Calculated properties

- (101) face of alpha-cristobalite SiO2 carrying 4.9 hydroxyls per square nanometre as single silanols, C atom (in C6H16HfN2; bonded to 2 H, N and C; one of 2 alike) of the adsorbed product of the step O-H* + O-Hf(NEtMe)3* → (O)2Hf(NEtMe)2* + HNEtMe (earlier: Hf(NEtMe)4 binds at O-H and loses NEtMe as HNEtMe), adsorbate coverage of 0.61 per nm²: HSE06 ΔSCF on r2SCAN+rVV10 geometries (remark: not checked against measurements; the product may have lower forms) core-level C 1s binding-energy shift (relative to C bonded to 2 H, N and C in gaseous Hf(NEtMe)4) 0.34 eV
- hydroxylated (-111) face of monoclinic-phase HfO2 with singly coordinated OH at 2.3 nm⁻², bridging OH at 2.3 nm⁻² and molecular H2O at 2.3 nm⁻², band of the bend of OH bonded to two Hf (the higher in wavenumber of 2 such; 3 modes per cell), cell area 1.3 nm²: r2SCAN+rVV10 (remark: not checked against measurements) infrared intensity (per cell, field normal to the surface) 13 km/mol
- TaN(001)/a-HfO2/TaN(001) stack with an interstitial O, at interface 1, 2.1 Å away from the last atomic plane of the electrode, 8.0×10¹³ cm⁻²: DFT-PBEsol (remark: one site in one model; not checked against measurements) formation energy at the electrode's Fermi level (against O2 molecules) -4.93 eV
- α-Al2O3 [R-3c], C on Al's site next to Ca on Al's site, charge 0, C1 symmetry, local vibrational mode: the highest of 3, mainly a stretch of O-C: HSE06 at r2SCAN's lattice (remark: its lab check passed, but had no case like this) harmonic wavenumber 1623 cm-1
- (2×1)-reconstructed Si(100) surface with each dimer atom capped by one H, C atom (in C6H15O3Si; bonded to 3 H and C; one of 3 alike) of the adsorbed product of the step Si-H* + Si(OEt)4 → Si-Si(OEt)3* + EtOH, adsorbate coverage of 0.85 per nm²: HSE06 ΔSCF on r2SCAN+rVV10 geometries (remark: not checked against measurements; the product may have lower forms) core-level C 1s binding-energy shift (relative to C bonded to 3 H and C in gaseous Si(OEt)4) -0.63 eV
- gaseous SiCl3OCH3: PBE0-D3(BJ) C-H distance 1.09 Å, C-O distance 1.42 Å, Si-O distance 1.61 Å, shortest Si-Cl distance 2.020 Å, longest Si-Cl distance 2.03 Å
- Hf(OMe)4 adsorbed on bare Co(0001), coverage 0.68 per nm², intact: rev-vdW-DF2 shortest bond from adsorbate Hf to surface Co 2.56 Å
- yttrium magnesium germanide Y2MgGe2 [P4/mbm], structure optimized with r2SCAN: r2SCAN + Boltzmann transport with a constant mean free path (remark: this method missed its lab check; the bands' parts of the mean Hall coefficient nearly cancel, so unequal scattering could change even its sign) apparent carrier density from the size of the mean Hall coefficient at 295 K 1.58 ×10²² cm⁻³, Hall mobility at 295 K per nm of mean free path 1.12 cm²/(V s)
- clean (0001) facet of Ru, reaction MoO2Cl2 → MoO2Cl* + Cl* at a full inhibitor layer of butanal (bound by butanal → C4H7O* + ½ H2; 3.8 per nm²), less one molecule per cell,, lateral cell area 1.57 nm², under 10 Pa of gas: transition-state theory on optB88-vdW//r2SCAN+rVV10 (remark: not checked against measurements; the inhibitors move aside, over an unknown barrier; with estimated vibrations) log10 of the forward rate per site in s⁻¹, ignoring the reverse reaction (400 °C) 4.2
- the reaction Al(CH3)2Cl* → Al(CH3)Cl* + CH3* on Al-terminated θ-CuAl2(001): harmonic transition-state theory on optB88-vdW//rev-vdW-DF2 (remark: the same calculation in rev-vdW-DF2 missed its lab check on barriers) log10 of the forward rate constant in s⁻¹ (200 °C) 7.6, log10 of the forward rate constant in s⁻¹ (300 °C) 8.4, log10 of the forward rate constant in s⁻¹ (400 °C) 8.9, log10 of the backward rate constant in s⁻¹ (300 °C, per site at unit coverages) 6.9, log10 of the reaction probability per collision from the gas (300 °C) 0.0
- the reaction Ru(tmm)(CO)3(g) + SiH3N(CH3)2(g) → RuSi(s) + CH3NCH2(g) + 4/3 CH3CCH(g) + 3 CO(g) + 7/3 H2(g), tmm: trimethylenemethane: ωB97M(2) with measured sublimation enthalpies and rev-vdW-DF2's formation energy of the solid (remark: the same calculation in ωB97M-V missed its lab check) reaction enthalpy at 298 K 3.64 eV
- single Ge adatom on bare Ge(100), with buckled dimers (p(2×2)): transition-state theory on PBEsol (remark: the same calculation in r2SCAN+rVV10 missed its lab check on barriers; the prefactor is assumed, and may be tenfold off) rate per path of hopping in the easiest direction (25 °C) 280000 s⁻¹, rate per path of hopping in the easiest direction (100 °C) 1e+07 s⁻¹, rate per path of hopping in the easiest direction (250 °C) 7e+08 s⁻¹, rate per path of hopping in the easiest direction (400 °C) 7.8e+09 s⁻¹
- amorphous Si3N4 film surface with NH2 and NH site densities of 4.3 and 4.3 nm⁻², respectively, reaction N-H* + Hf(NMe2)4 → N-Hf(NMe2)3* + HNMe2 (Hf(NMe2)4 = tetrakis(dimethylamido)hafnium) at a full inhibitor layer of 2,2,6,6-tetramethyl-3,5-heptanedione (enol) (bound by Hthd + NH2* → C11H19O2* + NH3; 1.7 per nm²), less one molecule per cell,, lateral cell area 1.16 nm², under 10 Pa of gas: transition-state theory on r2SCAN+rVV10 (remark: not checked against measurements; its edge-sharing tetrahedra may be unusually reactive; one patch of a glass that a learned potential made; the reference layer relaxed to a lower form; the slab has a lower form; with estimated vibrations) log10 of the net rate per site in s⁻¹, ignoring competing reactions (150 °C) -8.0, log10 of the net rate per site in s⁻¹, ignoring competing reactions (250 °C) -7.9, log10 of the net rate per site in s⁻¹, ignoring competing reactions (350 °C) -7.9
- amorphous InGaZnO4, O atom (neighbours Ga at 1.89 Å (which has 4 O), Zn at 1.93 Å (4 O), In at 2.02 Å (4 O); 3.0 Å from the defect) at an O vacancy holding one H (charge 0; as H on metal; the missing O was bonded to 2 In, 1 Ga and 1 Zn; nearest metals In at 1.9 Å, In at 2.1 Å, Zn at 2.2 Å, Ga at 3.3 Å and Ga at 3.4 Å): DFT (r2SCAN) (remark: a learned potential made the glass; it may ionize in a larger cell; this form is never the stable one in HSE06) net s spin on the atom (in its PAW sphere) 0.004 electrons, net p spin on the atom (in its PAW sphere) 0.053 electrons
- Ir(EtCp)(chd) adsorbed on Ir(111) precovered with 5.6 NH per nm², 1.61 nm² cell, chd: 1,3-cyclohexadiene: optB88-vdW//rev-vdW-DF2 (remark: the same calculation in rev-vdW-DF2 missed its lab check on clean surfaces; the layer has a lower arrangement that the search missed; the search may have missed a lower arrangement of the layer) adsorption energy (negative if bound) -1.27 eV
- F-covered RuAl(110) (4.0 F/nm² on the terrace), etch step *AlF + *F → AlF2(g) (the Al is an adatom, and takes F from the terrace), 1.00 nm² surface cell: r2SCAN+rVV10 (remark: r2SCAN+rVV10's magnetism here may be an artefact) Bader charge of the reacting Ru atom at the transition state -1.70 e, Bader charge of the reacting Al atom at the transition state 2.00 e, Bader charge of the reacting F atom at the transition state -0.89 e
- Mo-terminated A15 Mo3Al(110) with a flat, clean surface, cleaved so that the top layer lies 0.87 Å above the next layer, (Al), 1×1 cell: DFT (r2SCAN) relaxation of the top interlayer spacing (negative if it contracts) -38.9 %
- 4H-silicon carbide [P63mc], Fe-for-Si substitution, 4H polytype, charge +1, spin 3/2, on the hexagonal site of Si, about C3v symmetry, nucleus: Si with 4 C at 1.88 to 1.89 Å, 3.08 Å from the atom with the most spin, mean of 3 alike: DD-PBE0 on HSE06 geometries (remark: the ground state is unsure) net spin on the atom (in its Voronoi cell) 0.017 electrons
- Zr2Al2O7 with an amorphous structure, reaction Zr-O + H2O → Zr-OH + H-O of one molecule with one Zr-O bond, averaged over 2 representative bonds: PBE0-D3(BJ) on r2SCAN+rVV10 geometries (remark: barely checked against measurements; a learned potential made the glass; probably about 0.2 eV too low, to judge by coupled cluster on molecules; the search is unsure in glasses with a metal; many such bonds gave no path; the molecule may have easier ways to react; at some sites the attacked bond doesn't fully break; a higher saddle may lie on the way; at some sites a higher saddle may lie on the way) transition-state energy (relative to the free gas and the empty glass) 1.99 eV
- amorphous WO3 with 4.1 OH per nm² (a model of tungsten's native oxide), reaction HfCp2Me2 → Hf(C5H5)2Me* + Me* (HfCp2Me2 = bis(cyclopentadienyl)dimethylhafnium), 1.46 nm² cell: r2SCAN+rVV10 (remark: one patch of a glass that a learned potential made) Bader charge of the reacting W atom at the transition state 3.01 e, Bader charge of the reacting O atom at the transition state -1.00 e, Bader charge of the reacting Hf atom at the transition state 2.21 e, Bader charge of the reacting C atom at the transition state -0.48 e
- a regular Al-O bond near the interface of Al2O3 on GaN(0001), 1.6 Å into the amorphous Al2O3 from interface 1, the Ga face, (0001), of GaN against Al2O3, total charge 0, reaction: among the atoms of Al-O + HF, a step that breaks O-Al, Al-O and O-Al and forms Ga-O, O-Al, O-Al, O-Al, Al-O and Al-F: r2SCAN+rVV10 (remark: one path at one site in one model; not checked against measurements) reaction energy (final less initial state) -0.21 eV
- uncovered (111) face of copper, surface Cu atom (bonded to 9 Cu, and to O of the adsorbate; 0.1 Å above the adsorbate-free surface's top heavy atom) beside intact adsorbed acetone, adsorbate coverage of 1.14 per nm²: r2SCAN+rVV10 shortest bond length Cu-Cu 2.53 Å, longest bond length Cu-Cu 2.56 Å, bond length Cu-O (to the adsorbate) 2.07 Å
- amorphous In-Zn mixed oxide with a molar In-to-Zn ratio of 1:2, O atom (neighbours Zn at 1.96 Å (which has 4 O), Zn at 2.01 Å (4 O), In at 2.09 Å (4 O), In at 2.35 Å (5 O); 2.66 Å from the defect) at an O vacancy (charge +1; the missing O was bonded to 2 In and 2 Zn; nearest metals In at 2.0 Å, Zn at 2.1 Å, In at 2.2 Å, Zn at 2.9 Å and Zn at 3.5 Å): HSE06 on r2SCAN geometries (remark: not checked against measurements; a learned potential made the glass; it may ionize in a larger cell; this form is never the stable one in HSE06) isotropic ¹⁷O hyperfine coupling -56.5 MHz, principal ¹⁷O hyperfine value (smallest in size) -49.0 MHz, principal ¹⁷O hyperfine value (middle in size) -49.2 MHz, principal ¹⁷O hyperfine value (largest in size) -71.2 MHz
- reaction Ta(N(CH3)2)5(NH2)* → Ta(N(CH3)2)5* + NH2* on N-terminated ε-TaN(10-11): optB88-vdW//rev-vdW-DF2 (remark: this method puts whole depositions too far uphill) reaction energy (each species adsorbed separately) -1.37 eV
- Si-doped monoclinic HfO2 (P21/c) with 3.12% of cation sites doped and uncompensated O vacancies on 3.12% of O sites, relaxed lattice parameters and positions (zero stress), one Hf31SiO62 SQS, no configurational averaging: HSE06 on r2SCAN+rVV10 geometries (remark: not checked against measurements) energy relative to the polar Pca21 phase -87.3 meV per formula unit
- yttrium rhodium silicide Y4Rh9Si5 [R-3m], structure optimized with r2SCAN: DFT (r2SCAN) mean Fermi velocity 4.45 ×10⁵ m/s
- Pt on Hf(0001) in pseudomorphic registry: DFT-PBEsol (remark: the same calculation in r2SCAN+rVV10 missed its lab check on wetting) energy per atom to add monolayer 1 from the unstrained bulk metal (negative if it wets) -1.19 eV, energy per atom to add monolayer 2 from the unstrained bulk metal 1.01 eV, energy per atom to add monolayer 3 from the unstrained bulk metal 0.49 eV, change in surface energy from the first monolayer, against the bulk metal -2.21 J/m², energy per atom to bury the first monolayer under the substrate's top layer 0.18 eV
- polar orthorhombic (Pca21) HfO2 with Mg on 3.12% of the cation sites and compensating vacancies on 1.56% of the O sites, (001) film at -1% biaxial strain, one quasi-random Hf31MgO63 cell, single domain, axis 1 the long one and 3 along the polarization as counted from fluorite: DFT (LDA) (remark: not checked against measurements) elastic constant C44 91 GPa, elastic constant C55 98 GPa, elastic constant C66 139 GPa
- clean (110) facet of Mo, reaction TaCl5 → TaCl4* + Cl* at a full inhibitor layer of (dimethylamino)trimethylsilane (bound by SiMe3(NMe2) → SiC5H14N* + ½ H2; 2.0 per nm²), less one molecule per cell,, lateral cell area 1.54 nm², under 10 Pa of gas: transition-state theory on optB88-vdW//r2SCAN+rVV10 (remark: not checked against measurements; with estimated vibrations) log10 of the rate constant of the reaction from the adsorbed state in s⁻¹ (400 °C) 12.7
- gaseous Ta(OMe), name: methoxotantalum: B2GP-PLYP-D3(BJ)//ωB97X-D3(BJ) (remark: not checked against measurements; spin-contaminated) vertical ionization energy 6.52 eV, vertical electron affinity 0.27 eV, adiabatic electron affinity 0.26 eV, anion vertical detachment energy 0.37 eV
- initially bare NiSi(010), in the setting Pnma, whose b is the shortest axis, after adsorbing 14.2 Cl per nm², reaction 1/2 Cl2(g) → Cl(surface), 1.13 nm² cell: rev-vdW-DF2//r2SCAN+rVV10 (remark: not checked against measurements; a rebuilt layer, which a real surface needn't reach; the starting surface has a lower form) mean reaction energy (from zero up to this coverage) -1.67 eV, mean reaction energy (from 10.6 per nm² up to this coverage) -1.11 eV
- an adlayer of OH on Si-terminated hexagonal MoSi2(10-11), 1.07 nm² cell: rev-vdW-DF2 (remark: the surface itself rearranges; a forced packing, past saturation) work function (17.8 per nm²) 3.46 eV, mean Bader charge per adsorbate (17.8 per nm²) -0.80 e